Calculated properties

compound, system, method, highest spin moment of any atom [Bohr magnetons]
Cl1 Cr1 P1, "2D sheet, bilayer, 180° twist, P on top of P", DFT (LDA), 2.162